DFT results

formula	case	method	remark	result
HfO2 (amorphous, 6.7 surface F per nm²)	F atom (bonded to 4 Hf of the surface) of reacted NF3 (split into NO (with O from the slab, with no bond to the surface) and 3 × F (on Hf)), adsorbed at an areal density of 0.84/nm²	r2SCAN ΔSCF on r2SCAN+rVV10 geometries	its lab check passed, but had no case like this; one small patch, and a learned potential made the glass; the surface is metastable, as it has a lower form; other products may be lower	binding energy E_b of the fluorine 1s level with respect to the vacuum level of the surface without adsorbates (calibrated to one measured line) 691.27 eV
cubic yttrium(III) oxide	pair made of a N atom occupying an O lattice site and a Si atom occupying an Y lattice site, charge -2, C1 symmetry, local vibrational mode: the 3rd highest of 3, mainly a stretch of O-Si	HSE06 at r2SCAN's lattice	its lab check passed, but had no case like this	harmonic frequency ω 667 cm⁻¹